crystal & case & functional & remark & bulk energy difference ΔE, parent phase minus monoclinic (P21/c) phase [meV per cation] \\
\hline
a free-standing (111) film of 5 cation layers cut from non-polar orthorhombic (Pbcn) ZrO2 & indexed on a 5.0 × 5.6 × 5.2 Å cell, with 2 × (O replaced by NH) on each face per 48 Å² cell & r²SCAN on r²SCAN+rVV10 geometries & not checked against measurements & 125.9 \\
a free-standing (001) film of 2 cation layers cut from polar orthorhombic (Pca21) Hf0.5Zr0.5O2 & polar axis c, Hf and Zr in alternate planes, 1×2 cell, with 1 × (O²⁻ added on the positive face and O²⁻ taken off on the negative face) per 53 Å² cell, faces named by its polarization as cut & LDA on r²SCAN+rVV10 geometries & not checked against measurements & 43.9 \\
free-standing (111) slab of polar orthorhombic (Pca21) HfO$_{2}$ with 5 cation layers & polar axis c, with 4 H2O taken up on each face per 45 Å² cell & r²SCAN on r²SCAN+rVV10 geometries & not checked against measurements & 61.7 \\